First-principles data

Task: estimate the PBEsol result for 4H-SiC (initialized in the P63mc phase).
Answer: total energy with respect to the R3m structure -0.34 meV atom⁻¹